When amorphous In-Ga oxide (In:Ga = 1:2) (defect-free, quenched sample 6) is calculated with r²SCAN ΔSCF (remark: such values missed their lab check; a learned potential made the glass), the shift in mean XPS binding energy difference (O 1s − In 3d), referenced to crystalline In2O3 is 0.31 eV and the Δ(ΔBE) vs. crystalline β-Ga2O3 (mean O 1s BE minus mean Ga 2p BE) is -0.18 eV. When amorphous In-Ga-Zn oxide (In:Ga:Zn = 1:2:1) (defect-free, quenched sample 7) is calculated with HSE06 ΔSCF on r²SCAN geometries (remark: such values missed their lab check; a learned potential made the glass), the shift in mean XPS binding energy difference (O 1s − In 3d), referenced to crystalline In2O3 is 0.26 eV, the Δ(ΔBE) vs. crystalline β-Ga2O3 (mean O 1s BE minus mean Ga 2p BE) is -0.16 eV and the shift in mean XPS binding energy difference (O 1s − Zn 2p), referenced to crystalline ZnO is -0.18 eV. We ran HSE06 ΔSCF on r²SCAN geometries on amorphous In-Zn oxide (In:Zn = 1:3) (defect-free, quenched sample 7) (remark: such values missed their lab check; a learned potential made the glass) and found that its shift in mean XPS binding energy difference (O 1s − In 3d), referenced to crystalline In2O3 is -0.04 eV and its shift in mean XPS binding energy difference (O 1s − Zn 2p), referenced to crystalline ZnO is -0.43 eV.